Computed values

[HSE06 ΔSCF] all-amorphous Hf0.5Zr0.5O2-on-SiO2 stack, Si atom (bonded to 4 O at 1.60 to 1.65 Å; 3.4 Å from the defect's centre; 2.3 Å into the amorphous SiO2 from the interface) at interstitial H (charge +1; 2.0 Å into the amorphous SiO2 from the interface) in a stack (remark: atoms' shifts narrowly missed their lab check; one small model of the interface; the frozen core made Si's shifts 12% too large in test molecules; not converged with the cell's size): ΔBE (Si 2p, same atom, with defect minus without) = 0.24 eV